Within PBE+D3(BJ), Mo3WSe12 [P4] (remark: doubtful: the cell and its end members may not have kept one structure) is found to have a WSe3–MoSe3 mixing energy (P4/ncc endmembers as reference) of -0.267 meV/atom. Within PBE+D3(BJ), MoWSe6 [P4cc] (remark: doubtful: the cell and its end members may not have kept one structure) is found to have a WSe3–MoSe3 mixing energy (P4/ncc endmembers as reference) of -0.667 meV/atom.